Task: estimate the LDA (CP2K, unrelaxed, basis: double-ζ polarised, grid ry: 600, mesh ang: 44, reach ang: 12, transmission mesh ang: 200) result for the Cu Σ13(510) grain boundary.
Answer: area-specific resistance 0.111 fΩ m²

Q: What does r²SCAN (our DFT code, on a learned potential's structure, lead ang: 28, mesh ang: 28, transmission mesh ang: 180) give for a (10-14) grain boundary in Ru with interstitial C at site 1?
A: The area-specific resistance is 0.661 fΩ m².

Task: estimate the r²SCAN (CP2K, on a learned potential's structure, transmission mesh ang: 130) result for a Σ9(221) grain boundary in Cu with S at interstitial site 3.
Answer: area-specific resistance 0.77 fΩ m²

Task: estimate the LDA (SIESTA, on a learned potential's structure, single-ζ) result for the Mo Σ11(113) grain boundary.
Answer: area-specific resistance 0.769 fΩ m²